DFT results

transition-state theory on rev-vdW-DF2//r2SCAN+rVV10 (no better than guessing on published processes) predicts that the initial uptake of bis(ethylcyclopentadienyl)ruthenium after the inhibitor (dimethylamino)trimethylsilane (100 Pa; a full layer wherever it stays) on TiN(111), with a full layer of NH in the places of the next N versus methylated amorphous SiO2 (a model of SiOCH), with 2.8 Si-CH3 and 1.4 OH per nm² (precursor at 10 Pa) (remark: this method missed its lab check on sticking probabilities; first steps on ideal surfaces, not a film's selectivity; one patch of a glass that a learned potential made; the slab may have a lower form; this approach missed its lab check on selectivity; uptake on NH-covered TiN may be too low) has a log10 of the uptake rate on NH-covered TiN over that on SiOCH (150 °C) of -1.1, a log10 of the uptake rate on NH-covered TiN over that on SiOCH (250 °C) of -1.7 and a log10 of the uptake rate on NH-covered TiN over that on SiOCH (350 °C) of -1.8.